Relaxed structures from a DFT study of P substituting for Ti at the (101) twin boundary in C54 TiSi2

They can include metastable forms and reference structures, such as a clean host or a free molecule. Learned potentials proposed many of the starting structures, and made any amorphous part.

A periodic cell (PSi112Ti55), relaxed in r2SCAN with the first 20 atoms held:
168
Lattice="8.228 4.885 0 -8.228 4.885 0 0 0 28.9399" pbc="T T T"
Si 2.457 2.661 0
Ti -3.067 2.868 0
Si -0.41 2.869 0
Si -6.571 5.103 0
Si 1.657 5.103 0
Si -3.704 5.312 0
Ti -1.047 5.31 0
Si 4.524 5.312 0
Ti 7.181 5.31 0
Si 2.457 7.546 0
Ti -3.067 7.753 0
Si -0.41 7.754 0
Ti 1.037 1.695 1.979
Ti -5.151 4.137 1.979
Ti 3.077 4.137 1.979
Ti 1.037 6.58 1.979
Ti 1.037 1.695 26.961
Ti -5.151 4.137 26.961
Ti 3.077 4.137 26.961
Ti 1.037 6.58 26.961
Si 0.292 4.134 2.036
Si -4.405 6.577 2.036
Si 3.822 6.576 2.036
Si 0.29 9.019 2.035
Si -1.761 1.704 2.064
Si -2.354 4.146 2.066
Si 5.874 4.147 2.066
Si -1.761 6.589 2.065
Si -0.31 0.534 4.123
Si -3.81 2.979 4.121
Ti -1.03 2.973 4.123
Si 1.759 2.953 4.094
Si 4.418 2.98 4.125
Si -5.876 5.394 4.092
Ti -3.089 5.422 4.125
Si -0.31 5.42 4.12
Si 2.352 5.395 4.094
Ti 5.14 5.42 4.128
Si 1.759 7.838 4.092
Ti -1.031 7.862 4.128
Si -2.371 1.813 6.198
Si 0.313 1.792 6.185
Si -4.425 4.244 6.182
Ti 1.019 4.237 6.176
Si 3.797 4.245 6.188
Si -1.764 4.251 6.186
Si 6.47 4.265 6.194
Ti -5.144 6.683 6.173
Si -2.356 6.701 6.199
Si 0.308 6.682 6.179
Ti 3.082 6.686 6.171
Ti 1.027 9.124 6.174
Si -0.324 3.059 8.246
Si -3.82 5.527 8.25
Ti -1.016 5.497 8.25
Ti -1.036 0.628 8.297
Ti -3.096 3.087 8.277
Si 2.351 3.075 8.256
Ti 5.133 3.099 8.293
Si -6.472 5.519 8.259
Si 1.752 5.516 8.254
Si 4.404 5.537 8.261
Si -0.311 7.944 8.254
Si 2.362 7.96 8.259
Si -1.938 6.75 10.182
Si 0.299 4.332 10.302
Ti -5.129 4.353 10.34
Ti 3.056 4.357 10.339
Si 5.767 4.474 10.32
Ti 1.035 6.788 10.348
Si 3.818 6.791 10.339
Si 0.407 9.259 10.254
Si -1.74 1.941 10.364
Ti 1.008 1.901 10.351
Si -2.349 4.34 10.357
Si -4.441 6.805 10.352
P -0.942 7.483 12.031
Si -3.814 3.234 12.44
Si 1.764 3.178 12.416
Si -5.889 5.632 12.404
Si 2.377 5.636 12.42
Ti -3.029 5.674 12.444
Si 1.888 8.097 12.419
Si -0.366 0.665 12.506
Ti -1.047 3.161 12.483
Si 4.314 3.232 12.479
Si -0.137 5.458 12.452
Ti 5.132 5.677 12.509
Si 6.588 4.533 14.348
Si 0.407 2.048 14.456
Ti 3.061 2.034 14.477
Si -2.427 2.242 14.488
Ti -7.146 4.492 14.501
Si -4.475 4.496 14.485
Ti 1.04 4.504 14.487
Si 3.702 4.485 14.508
Si -1.653 4.727 14.456
Ti 3.086 6.934 14.477
Si -2.485 7.109 14.504
Si 0.446 6.93 14.604
Ti -1.036 3.229 16.448
Ti 5.166 5.649 16.444
Ti -1.037 8.099 16.443
Si -0.299 0.773 16.486
Si -3.804 3.209 16.521
Si 1.759 3.208 16.545
Si 4.409 3.202 16.526
Ti -3.08 5.642 16.517
Si -5.867 5.655 16.56
Si -0.299 5.659 16.577
Si 2.36 5.658 16.556
Si 1.782 8.098 16.569
Si -1.748 1.949 18.566
Ti 1.033 1.927 18.605
Ti -5.13 4.366 18.615
Si -2.349 4.39 18.594
Si 0.324 4.367 18.619
Ti 3.093 4.368 18.61
Si 5.877 4.396 18.571
Si -4.411 6.809 18.618
Si -1.754 6.84 18.584
Ti 1.048 6.809 18.625
Si 3.826 6.804 18.605
Si 0.311 9.252 18.604
Ti -1.023 0.658 20.652
Ti -3.079 3.097 20.659
Si -0.308 3.096 20.681
Si 2.37 3.084 20.686
Ti 5.151 3.103 20.656
Si -6.471 5.527 20.682
Si -3.796 5.541 20.684
Ti -1.018 5.543 20.661
Si 1.763 5.525 20.692
Si 4.432 5.541 20.675
Si -0.3 7.987 20.677
Si 2.369 7.968 20.688
Si -2.357 1.827 22.741
Si 0.317 1.812 22.746
Si -4.419 4.255 22.749
Si -1.747 4.271 22.742
Si 3.809 4.254 22.748
Si 6.482 4.272 22.739
Si -2.356 6.713 22.74
Si 0.316 6.698 22.749
Ti 1.033 4.252 22.771
Ti -5.138 6.695 22.77
Ti 3.093 6.695 22.772
Ti 1.034 9.138 22.77
Si -0.303 0.545 24.814
Si -3.805 2.988 24.816
Ti -1.027 2.985 24.814
Si 1.763 2.959 24.849
Si 4.422 2.988 24.814
Si -5.872 5.402 24.849
Ti -3.081 5.428 24.813
Si -0.302 5.431 24.814
Si 2.357 5.401 24.849
Ti 5.147 5.428 24.812
Si 1.764 7.844 24.849
Ti -1.027 7.87 24.813
Si -1.757 1.707 26.873
Si -2.354 4.149 26.874
Si 0.29 4.136 26.904
Si 5.873 4.149 26.874
Si -4.403 6.578 26.903
Si -1.758 6.593 26.873
Si 3.825 6.578 26.903
Si 0.29 9.021 26.903

A periodic cell (PSi112Ti55), relaxed in r2SCAN with the first 20 atoms held:
168
Lattice="8.228 4.885 0 -8.228 4.885 0 0 0 28.9399" pbc="T T T"
Si 2.457 2.661 0
Ti -3.067 2.868 0
Si -0.41 2.869 0
Si -6.571 5.103 0
Si 1.657 5.103 0
Si -3.704 5.312 0
Ti -1.047 5.31 0
Si 4.524 5.312 0
Ti 7.181 5.31 0
Si 2.457 7.546 0
Ti -3.067 7.753 0
Si -0.41 7.754 0
Ti 1.037 1.695 1.979
Ti -5.151 4.137 1.979
Ti 3.077 4.137 1.979
Ti 1.037 6.58 1.979
Ti 1.037 1.695 26.961
Ti -5.151 4.137 26.961
Ti 3.077 4.137 26.961
Ti 1.037 6.58 26.961
Si 0.29 4.135 2.038
Si -4.404 6.577 2.038
Si 3.825 6.577 2.038
Si 0.29 9.02 2.038
Si -1.759 1.705 2.067
Si -2.355 4.148 2.067
Si 5.873 4.147 2.067
Si -1.759 6.591 2.067
Si -0.306 0.54 4.127
Si -3.808 2.983 4.129
Ti -1.029 2.98 4.13
Si 1.761 2.955 4.094
Si 4.42 2.984 4.128
Si -5.874 5.397 4.094
Ti -3.085 5.423 4.13
Si -0.305 5.425 4.128
Si 2.355 5.397 4.094
Ti 5.144 5.423 4.129
Si 1.76 7.839 4.095
Ti -1.029 7.865 4.129
Si -2.362 1.82 6.203
Si 0.314 1.801 6.192
Si -4.426 4.247 6.194
Ti 1.03 4.242 6.176
Si 3.805 4.246 6.197
Si -1.754 4.262 6.204
Si 6.477 4.26 6.203
Ti -5.141 6.688 6.175
Si -2.363 6.705 6.203
Si 0.31 6.688 6.194
Ti 3.087 6.687 6.176
Ti 1.027 9.128 6.176
Ti -1.023 0.647 8.287
Ti -3.091 3.088 8.286
Si -0.313 3.084 8.256
Si 2.363 3.079 8.261
Ti 5.148 3.091 8.286
Si -6.468 5.512 8.261
Si -3.804 5.532 8.267
Ti -1.032 5.535 8.288
Si 1.749 5.519 8.257
Si 4.425 5.529 8.267
Si -0.305 7.973 8.266
Si 2.36 7.957 8.266
Ti 1.051 1.906 10.347
Si 0.28 4.354 10.301
Si -4.421 6.789 10.34
Ti 1.021 6.793 10.333
Si 3.809 6.802 10.333
Si 0.321 9.238 10.334
Si -1.774 1.934 10.355
Ti -5.151 4.364 10.351
Si -2.367 4.379 10.362
Ti 3.085 4.352 10.351
Si 5.886 4.377 10.364
Si -1.765 6.827 10.374
Si 1.618 3.318 12.3
Si -0.256 0.769 12.406
Si -3.865 3.196 12.448
Si 4.494 3.19 12.373
Si -0.306 5.648 12.419
Si 2.361 5.682 12.392
Si 1.759 8.102 12.387
Ti -1.084 3.207 12.455
Ti -3.06 5.628 12.482
Ti 5.122 5.622 12.464
Si -5.787 5.658 12.523
Ti -1.012 8.102 12.484
Si 0.128 2.014 14.471
Si -2.49 2.221 14.47
P 2.552 2.569 14.471
Ti -7.222 4.465 14.47
Ti 1.012 4.465 14.47
Si 3.769 4.524 14.469
Si -4.596 4.574 14.47
Si -1.695 4.64 14.47
Si 6.578 4.698 14.469
Si 0.397 6.909 14.469
Ti 3.054 6.929 14.47
Si -2.346 7.074 14.469
Si -5.787 5.657 16.416
Si -0.258 0.768 16.535
Si -3.865 3.195 16.492
Ti -1.084 3.207 16.485
Ti -3.061 5.628 16.457
Si -0.307 5.648 16.52
Ti 5.12 5.621 16.475
Si 2.361 5.682 16.548
Ti -1.014 8.102 16.455
Si 4.49 3.189 16.567
Si 1.618 3.319 16.64
Si 1.757 8.102 16.552
Si -1.775 1.934 18.584
Ti 1.051 1.906 18.592
Ti -5.151 4.364 18.589
Si -2.367 4.378 18.577
Si 0.28 4.354 18.639
Ti 3.084 4.352 18.588
Si 5.885 4.375 18.574
Si -4.422 6.79 18.601
Si -1.765 6.827 18.565
Ti 1.02 6.794 18.607
Si 3.808 6.802 18.606
Si 0.32 9.238 18.605
Ti -1.025 0.646 20.653
Ti -3.092 3.088 20.654
Si -0.314 3.084 20.684
Si 2.363 3.079 20.679
Ti 5.148 3.091 20.654
Si -6.47 5.513 20.679
Si -3.804 5.531 20.673
Ti -1.033 5.534 20.651
Si 1.748 5.519 20.683
Si 4.424 5.529 20.672
Si -0.306 7.973 20.674
Si 2.359 7.958 20.674
Si -2.362 1.819 22.737
Si 0.313 1.802 22.748
Si -4.426 4.247 22.746
Si 3.805 4.247 22.743
Si -1.754 4.262 22.736
Si 6.477 4.26 22.737
Si -2.363 6.704 22.737
Si 0.31 6.688 22.745
Ti 1.029 4.243 22.763
Ti -5.141 6.688 22.765
Ti 3.087 6.687 22.764
Ti 1.027 9.129 22.764
Si -0.306 0.539 24.814
Si -3.808 2.983 24.811
Ti -1.03 2.98 24.81
Si 1.761 2.955 24.846
Si 4.42 2.983 24.812
Si -5.874 5.397 24.846
Ti -3.085 5.423 24.811
Si -0.306 5.425 24.812
Si 2.355 5.398 24.846
Ti 5.144 5.423 24.811
Si 1.759 7.839 24.845
Ti -1.03 7.865 24.811
Si -1.759 1.705 26.873
Si -2.355 4.148 26.872
Si 0.291 4.135 26.902
Si 5.873 4.148 26.873
Si -4.404 6.578 26.903
Si -1.759 6.59 26.873
Si 3.825 6.577 26.902
Si 0.291 9.02 26.902

A periodic cell (PSi112Ti55), relaxed in r2SCAN with the first 20 atoms held:
168
Lattice="8.228 4.885 0 -8.228 4.885 0 0 0 28.9399" pbc="T T T"
Si 2.457 2.661 0
Ti -3.067 2.868 0
Si -0.41 2.869 0
Si -6.571 5.103 0
Si 1.657 5.103 0
Si -3.704 5.312 0
Ti -1.047 5.31 0
Si 4.524 5.312 0
Ti 7.181 5.31 0
Si 2.457 7.546 0
Ti -3.067 7.753 0
Si -0.41 7.754 0
Ti 1.037 1.695 1.979
Ti -5.151 4.137 1.979
Ti 3.077 4.137 1.979
Ti 1.037 6.58 1.979
Ti 1.037 1.695 26.961
Ti -5.151 4.137 26.961
Ti 3.077 4.137 26.961
Ti 1.037 6.58 26.961
Si 0.29 4.135 2.04
Si -4.403 6.577 2.039
Si 3.825 6.577 2.04
Si 0.288 9.02 2.04
Si -1.759 1.707 2.068
Si -2.356 4.148 2.069
Si 5.873 4.149 2.069
Si -1.759 6.591 2.069
Si -0.305 0.542 4.132
Si -3.811 2.984 4.131
Ti -1.03 2.981 4.134
Si 1.759 2.958 4.099
Si 4.418 2.985 4.13
Si -5.873 5.398 4.098
Ti -3.083 5.426 4.135
Si -0.306 5.427 4.13
Si 2.356 5.399 4.099
Ti 5.145 5.425 4.136
Si 1.757 7.842 4.098
Ti -1.032 7.867 4.135
Si -2.368 1.824 6.208
Si 0.308 1.807 6.2
Ti 1.026 4.25 6.185
Si -4.417 4.251 6.199
Si -1.753 4.264 6.211
Si 3.805 4.252 6.201
Si 6.469 4.272 6.206
Ti -5.14 6.692 6.179
Si -2.358 6.706 6.21
Si 0.31 6.691 6.196
Ti 3.081 6.692 6.184
Ti 1.03 9.133 6.183
Ti -1.032 0.639 8.308
Ti -3.093 3.089 8.289
Si -0.31 3.095 8.275
Si 2.357 3.09 8.263
Ti 5.15 3.094 8.306
Si -6.444 5.546 8.25
Si -3.792 5.536 8.276
Ti -1.036 5.537 8.308
Si 1.739 5.536 8.278
Si 4.419 5.529 8.279
Si -0.333 7.959 8.268
Si 2.366 7.973 8.264
Si 0.434 9.294 10.193
Ti 1.014 1.931 10.343
Ti -5.102 4.367 10.335
Ti 3.056 4.364 10.338
Si -4.419 6.821 10.349
Si 3.817 6.787 10.344
Si -1.764 1.946 10.376
Si -2.332 4.378 10.354
Si 0.284 4.377 10.36
Si 5.789 4.396 10.384
Si -1.793 6.813 10.436
Ti 1.04 6.84 10.396
Si -3.679 3.204 12.442
Si 1.766 3.19 12.403
Si 4.423 3.204 12.442
Si 2.346 5.597 12.416
Si -5.867 5.66 12.383
Si -0.436 5.699 12.44
P -0.167 8.092 12.365
Si 2.11 8.073 12.394
Si -0.431 0.718 12.453
Ti -1.002 3.2 12.488
Ti -3.108 5.621 12.476
Ti 5.124 5.66 12.507
Si 0.429 2.001 14.44
Ti -7.179 4.424 14.411
Si 6.545 4.544 14.363
Si -2.389 7.089 14.415
Ti 3.074 2.014 14.461
Si -2.428 2.22 14.481
Si -4.506 4.46 14.472
Ti 1.017 4.472 14.459
Si 3.69 4.454 14.467
Si -1.673 4.672 14.455
Ti 3.082 6.898 14.468
Si 0.404 6.881 14.587
Ti -1.032 3.187 16.433
Ti 5.146 5.63 16.431
Ti -1.053 8.071 16.425
Si -0.307 0.735 16.47
Si -3.813 3.192 16.505
Si 1.751 3.178 16.518
Si 4.412 3.184 16.484
Si -5.866 5.628 16.528
Ti -3.084 5.631 16.454
Si 2.345 5.623 16.531
Si 1.776 8.079 16.538
Si -0.314 5.622 16.565
Si -1.758 1.928 18.55
Ti 1.024 1.899 18.582
Ti -5.145 4.347 18.59
Si 0.316 4.34 18.607
Ti 3.085 4.345 18.588
Si -2.358 4.373 18.563
Si 5.866 4.374 18.555
Si -4.419 6.787 18.587
Si -1.767 6.818 18.564
Ti 1.034 6.789 18.6
Si 3.813 6.784 18.588
Si 0.3 9.227 18.585
Ti -1.032 0.64 20.637
Ti -3.087 3.081 20.641
Ti 5.142 3.084 20.639
Ti -1.028 5.524 20.642
Si -0.316 3.077 20.668
Si 2.363 3.065 20.667
Si -6.48 5.51 20.666
Si -3.807 5.524 20.662
Si 1.753 5.509 20.674
Si 4.424 5.524 20.66
Si -0.31 7.967 20.662
Si 2.362 7.952 20.669
Si -2.364 1.815 22.729
Si 0.312 1.799 22.736
Si -4.424 4.243 22.736
Si 3.803 4.242 22.736
Si -1.753 4.258 22.73
Si 6.477 4.259 22.728
Si -2.363 6.701 22.728
Si 0.31 6.685 22.736
Ti 1.029 4.239 22.759
Ti -5.144 6.683 22.757
Ti 3.086 6.683 22.759
Ti 1.029 9.125 22.758
Si -0.306 0.537 24.807
Si -3.809 2.98 24.807
Ti -1.031 2.978 24.805
Si 1.759 2.952 24.842
Si 4.419 2.98 24.807
Si -5.873 5.394 24.842
Ti -3.084 5.42 24.805
Si -0.305 5.423 24.806
Si 2.355 5.394 24.842
Ti 5.144 5.42 24.805
Si 1.759 7.836 24.842
Ti -1.031 7.863 24.805
Si -1.758 1.704 26.87
Si -2.356 4.147 26.87
Si 0.289 4.135 26.9
Si 5.871 4.147 26.87
Si -4.404 6.577 26.9
Si -1.758 6.589 26.87
Si 3.824 6.577 26.9
Si 0.29 9.02 26.9

A slab (PSi112Ti55), relaxed in r2SCAN with the first 20 atoms held:
168
Lattice="8.228 4.885 0 -8.228 4.885 0 0 0 39.89" pbc="T T F"
Ti 1.039 1.684 16.907
Ti -5.15 4.126 16.907
Ti 3.078 4.126 16.907
Ti 1.039 6.569 16.907
Si 2.454 2.659 18.899
Ti -3.07 2.854 18.903
Si -0.406 2.855 18.904
Si -6.565 5.101 18.899
Si 1.663 5.101 18.899
Si -3.705 5.297 18.904
Ti -1.041 5.296 18.903
Si 4.523 5.297 18.904
Ti 7.187 5.296 18.903
Si 2.454 7.544 18.899
Ti -3.07 7.739 18.903
Si -0.406 7.74 18.904
Ti 1.041 1.681 20.889
Ti -5.151 4.123 20.889
Ti 3.077 4.123 20.889
Ti 1.041 6.566 20.889
Si 1.536 3.139 6.354
Si -3.586 3.261 6.38
Si -5.61 5.852 6.443
Si 1.377 8.614 6.446
Si -0.475 0.764 6.52
Ti -1.056 3.182 6.485
Si 4.449 3.211 6.492
Ti 5.183 5.648 6.527
Ti -3.049 5.66 6.498
Ti -1.137 8.082 6.506
Si -0.47 5.65 6.57
Si 2.788 6.592 6.588
Ti 3.065 4.389 8.393
Ti 1.035 1.869 8.507
Ti -5.154 4.319 8.468
Si -2.343 4.337 8.542
Si 0.346 4.342 8.482
Si -4.417 6.806 8.55
Ti 1.013 6.822 8.471
Si -1.75 1.907 8.562
Si 5.852 4.337 8.569
Si -1.793 6.781 8.569
Si 0.235 9.231 8.594
Si 3.916 6.777 8.693
Ti -1.032 0.628 10.637
Ti -3.078 3.066 10.629
Si -0.279 3.076 10.615
Si 2.376 3.11 10.574
Ti 5.145 3.06 10.64
Si -6.47 5.531 10.616
Si -3.818 5.504 10.628
Ti -1.031 5.507 10.622
Si 1.74 5.545 10.587
Si 2.354 7.98 10.613
Si 4.414 5.486 10.684
Si -0.309 7.946 10.651
Si -2.359 1.799 12.707
Si 0.309 1.799 12.692
Si -4.423 4.237 12.703
Si -1.74 4.242 12.701
Ti 1.035 4.24 12.694
Si 3.793 4.232 12.72
Si 6.478 4.237 12.706
Ti -5.142 6.684 12.692
Si -2.364 6.677 12.705
Si 0.315 6.677 12.7
Ti 3.081 6.678 12.7
Ti 1.028 9.123 12.704
Si -0.3 0.524 14.766
Si 1.759 2.946 14.787
Si -3.807 2.964 14.767
Ti -1.028 2.963 14.773
Si 4.422 2.961 14.772
Si -5.87 5.39 14.787
Ti -3.081 5.402 14.774
Si -0.303 5.407 14.767
Si 2.353 5.39 14.793
Ti 5.146 5.404 14.774
Ti -1.028 7.848 14.773
Si 1.76 7.832 14.791
Si -1.756 1.691 16.836
Si -2.354 4.133 16.836
Si 5.875 4.133 16.836
Si -1.757 6.575 16.836
Si 0.292 4.123 16.863
Si -4.404 6.565 16.864
Si 3.824 6.565 16.862
Si 0.292 9.009 16.862
Si 0.292 4.122 20.943
Si -4.402 6.564 20.943
Si 3.826 6.563 20.943
Si 0.292 9.006 20.943
Si -1.757 1.69 20.971
Si -2.353 4.132 20.972
Si 5.874 4.132 20.972
Si -1.756 6.575 20.971
Si -0.305 0.524 23.037
Si 1.763 2.941 23.005
Si -3.807 2.965 23.037
Ti -1.03 2.963 23.037
Si 4.421 2.967 23.037
Si -5.871 5.382 23.004
Ti -3.082 5.406 23.035
Si -0.304 5.41 23.037
Si 2.357 5.383 23.004
Ti 5.148 5.407 23.038
Si 1.76 7.825 23.006
Ti -1.03 7.85 23.036
Si -2.364 1.802 25.117
Si 0.315 1.787 25.099
Si -4.426 4.23 25.105
Si -1.752 4.246 25.108
Ti 1.03 4.231 25.088
Si 3.807 4.232 25.109
Si 6.484 4.244 25.118
Ti -5.142 6.671 25.085
Si -2.361 6.688 25.106
Si 0.309 6.678 25.107
Ti 3.086 6.673 25.086
Ti 1.034 9.117 25.09
Ti -1.021 0.632 27.209
Ti -3.081 3.067 27.204
Si -0.319 3.067 27.161
Si 2.356 3.071 27.163
Ti 5.15 3.068 27.189
Si -6.48 5.503 27.186
Si -3.792 5.503 27.162
Ti -1.033 5.515 27.192
Si 1.752 5.52 27.166
Si 4.427 5.512 27.186
Si -0.296 7.958 27.188
Si 2.379 7.954 27.176
Si 0.309 4.318 29.198
Ti 3.075 4.34 29.248
Si -4.449 6.747 29.188
Si -1.744 1.923 29.305
Ti 1.044 1.897 29.275
Ti -5.161 4.335 29.278
Si -2.38 4.371 29.283
Si 5.887 4.352 29.271
Si -1.752 6.802 29.273
Ti 1.04 6.794 29.267
Si 3.827 6.785 29.272
Si 0.297 9.229 29.286
Si 4.378 3.145 31.141
Si -0.169 5.607 31.194
Si 1.762 3.25 31.336
Si 2.399 5.669 31.316
Si -0.25 0.753 31.4
Si -3.759 3.126 31.391
Ti -1.057 3.241 31.419
Ti 5.155 5.549 31.389
Ti -3.073 5.631 31.395
Si -5.867 5.672 31.39
Ti -1.012 8.031 31.399
Si 1.775 8.104 31.397
Si -4.598 4.501 33.177
Si 3.568 4.341 33.283
Si -1.314 5.46 33.252
Si -2.943 7.523 33.283
Ti 3.064 6.866 33.414
Si -0.31 2.066 33.503
Ti 1.052 4.353 33.471
Si 6.734 4.555 33.477
Ti -7.163 4.658 33.51
Si 0.53 7.01 33.543
Si -2.683 1.72 33.74
P 1.529 2.115 34.634

A slab (PSi112Ti55), relaxed in r2SCAN with the first 20 atoms held:
168
Lattice="8.228 4.885 0 -8.228 4.885 0 0 0 39.89" pbc="T T F"
Ti 1.039 1.684 16.907
Ti -5.15 4.126 16.907
Ti 3.078 4.126 16.907
Ti 1.039 6.569 16.907
Si 2.454 2.659 18.899
Ti -3.07 2.854 18.903
Si -0.406 2.855 18.904
Si -6.565 5.101 18.899
Si 1.663 5.101 18.899
Si -3.705 5.297 18.904
Ti -1.041 5.296 18.903
Si 4.523 5.297 18.904
Ti 7.187 5.296 18.903
Si 2.454 7.544 18.899
Ti -3.07 7.739 18.903
Si -0.406 7.74 18.904
Ti 1.041 1.681 20.889
Ti -5.151 4.123 20.889
Ti 3.077 4.123 20.889
Ti 1.041 6.566 20.889
Si 1.535 3.138 6.353
Si -3.586 3.261 6.38
Si -5.609 5.852 6.443
Si 1.377 8.614 6.447
Si -0.475 0.764 6.52
Ti -1.056 3.183 6.485
Si 4.45 3.211 6.492
Ti 5.183 5.648 6.527
Ti -3.049 5.659 6.498
Ti -1.137 8.082 6.506
Si -0.471 5.65 6.57
Si 2.788 6.593 6.588
Ti 3.065 4.389 8.393
Ti 1.035 1.869 8.507
Ti -5.154 4.319 8.468
Si -2.343 4.337 8.542
Si 0.346 4.342 8.482
Si -4.417 6.806 8.55
Ti 1.013 6.822 8.471
Si -1.749 1.907 8.562
Si 5.852 4.337 8.569
Si -1.794 6.781 8.57
Si 0.235 9.231 8.594
Si 3.917 6.777 8.694
Ti -1.031 0.628 10.637
Ti -3.078 3.066 10.63
Si -0.279 3.076 10.615
Si 2.376 3.11 10.574
Ti 5.145 3.06 10.64
Si -6.47 5.531 10.617
Si -3.818 5.504 10.629
Ti -1.031 5.507 10.622
Si 1.74 5.545 10.587
Si 2.354 7.98 10.613
Si 4.414 5.486 10.684
Si -0.309 7.946 10.651
Si -2.358 1.799 12.707
Si 0.309 1.799 12.692
Si -4.423 4.237 12.703
Si -1.74 4.242 12.701
Ti 1.035 4.24 12.694
Si 3.793 4.232 12.72
Si 6.478 4.237 12.706
Ti -5.142 6.684 12.693
Si -2.364 6.677 12.705
Si 0.315 6.677 12.7
Ti 3.081 6.678 12.7
Ti 1.028 9.123 12.704
Si -0.3 0.524 14.766
Si 1.759 2.946 14.788
Si -3.807 2.964 14.767
Ti -1.028 2.963 14.773
Si 4.422 2.961 14.772
Si -5.871 5.39 14.787
Ti -3.081 5.402 14.774
Si -0.303 5.407 14.766
Si 2.354 5.39 14.793
Ti 5.146 5.404 14.774
Ti -1.028 7.848 14.773
Si 1.76 7.832 14.791
Si -1.756 1.691 16.836
Si -2.354 4.132 16.837
Si 5.875 4.133 16.837
Si -1.757 6.575 16.836
Si 0.292 4.123 16.863
Si -4.404 6.565 16.864
Si 3.824 6.566 16.862
Si 0.292 9.009 16.862
Si 0.293 4.121 20.942
Si -4.401 6.564 20.943
Si 3.825 6.563 20.943
Si 0.291 9.006 20.942
Si -1.756 1.69 20.97
Si -2.353 4.132 20.972
Si 5.875 4.133 20.972
Si -1.757 6.574 20.972
Si -0.304 0.523 23.035
Si 1.761 2.942 23.007
Si -3.806 2.966 23.032
Ti -1.028 2.962 23.034
Si 4.423 2.967 23.037
Si -5.87 5.384 23.004
Ti -3.082 5.409 23.035
Si -0.305 5.407 23.033
Si 2.358 5.383 23.006
Ti 5.148 5.409 23.039
Ti -1.028 7.85 23.037
Si 1.761 7.827 23.004
Si -2.37 1.807 25.115
Si 0.313 1.787 25.101
Si -4.42 4.23 25.093
Si -1.752 4.24 25.103
Ti 1.029 4.231 25.094
Si 3.805 4.237 25.104
Si 6.479 4.255 25.104
Ti -5.139 6.674 25.088
Si -2.348 6.691 25.109
Si 0.312 6.673 25.096
Ti 3.08 6.675 25.09
Ti 1.036 9.116 25.092
Si -3.798 5.512 27.145
Ti -1.025 0.624 27.202
Ti -3.087 3.084 27.204
Si -0.305 3.059 27.177
Si 2.364 3.076 27.171
Ti 5.147 3.088 27.204
Si -6.46 5.517 27.174
Ti -1.014 5.491 27.173
Si 1.742 5.518 27.185
Si 4.407 5.529 27.178
Si -0.311 7.936 27.172
Si 2.377 7.953 27.18
Si -1.895 6.77 29.113
Si 0.431 9.261 29.143
Si 5.778 4.476 29.222
Si -4.408 6.783 29.226
Si -1.717 1.937 29.271
Ti 1.035 1.903 29.276
Ti -5.11 4.337 29.256
Si 0.279 4.341 29.262
Si -2.349 4.356 29.308
Ti 3.05 4.356 29.266
Ti 1.044 6.793 29.314
Si 3.842 6.779 29.279
P -0.929 7.453 30.989
Si 4.149 3.211 31.238
Si -0.233 0.651 31.32
Si -5.826 5.634 31.336
Ti -1.027 3.112 31.385
Si -3.755 3.238 31.364
Si 1.72 3.204 31.373
Si 2.39 5.635 31.41
Ti -2.975 5.711 31.445
Si 1.949 8.094 31.392
Si -0.174 5.441 31.473
Ti 5.18 5.606 31.452
Si -2.787 8.079 33.198
Si 0.486 2.122 33.364
Ti 3.091 2.081 33.368
Si -4.254 4.548 33.431
Si 6.995 4.984 33.397
Ti 3.174 6.986 33.436
Si -2.5 2.207 33.469
Ti -6.924 4.568 33.484
Ti 1.057 4.572 33.466
Si 0.637 7.063 33.527
Si -1.543 4.398 33.588
Si 3.568 4.576 33.706
